Formula	System	Theory	Remark	Calculated mean energy of the majority-spin Si p level in the gap (above the valence band edge) [eV]	Calculated bottom of the majority-spin Si p level in the gap (above the valence band edge) [eV]	Calculated top of the majority-spin Si p level in the gap (above the valence band edge) [eV]	Filling of the majority-spin Si p level in the gap [%]	Share on Si of the majority-spin Si p level in the gap [%]
BN in the cubic F-43m structure with 3.12% of the N atoms replaced by Si (2.7×10²¹ cm⁻³)	ordered neutral dopants, r2SCAN lattice parameters of the pristine host, site symmetry 3m, spin-orbit coupling neglected	r2SCAN meta-GGA	not checked against measurements; another form is close in energy, and other methods may prefer it	1.76	1.33	1.93	100	26